* Cl₆CsP (F4̄3m, #216): DFT-LDA average volume per atom 26.3 Å^3/atom